Computed values

| Compound | Space group | System | Method | Result |
|---|---|---|---|---|
| K3HCl2 | No. 164 | +1.5% uniaxial strain along [11-20], other dimensions held | GGA-PBEsol | lowest zone-centre optic mode frequency (negative when imaginary) 63.90 cm-1; direction-averaged optical dielectric constant 2.499; orientationally averaged refractive index in the long-wavelength limit 1.581 |
| Heusler MgNi2In | No. 225 | - | r²SCAN+rVV10 | ΔHf -0.18 eV per atom |
| LaAuInGe2 | No. 119 | - | GGA-PBEsol | lowest zone-centre optic mode frequency (negative when imaginary) 55.33 cm-1; phonon-induced electrical resistivity parallel to the basal plane at 300 K 46.35 μΩ-cm; c-axis electron-phonon resistivity at 300 K 24.61 μΩ-cm; electron-phonon interaction constant lambda 0.687; mean free path of electrons at 300 K 5.369 nm |
| Pt2S2SeTe | No. 6 | - | LDA | calculated bandgap energy 0.00 eV |